Calculated properties

r2SCAN+rVV10 run on B3AsO6 (R3) finished: bulk modulus K = 35 GPa
r²SCAN run on LuIrBe4 (F-43m) finished: computed min. direct gap = 0.79 eV
r2SCAN+rVV10 run on Bi2Mn2O3S2 (I4/mmm) finished: net magnetic moment μ = 0.00 Bohr magnetons per atom
r²SCAN run on Cu3ZrO5 (P-1) finished: largest atomic magnetic moment = 0.60 μ_B, saturation magnetization = 0.00 T, energy gain of the FM state over the most stable alternative spin configuration = -40 meV per magnetic atom